Simulation summary

HfMn/amorphous ZrO2 gate stack / r²SCAN (remark: a learned potential made the glass; this method failed a lab check: effective work function on HfO₂) / WF_eff 3.76 eV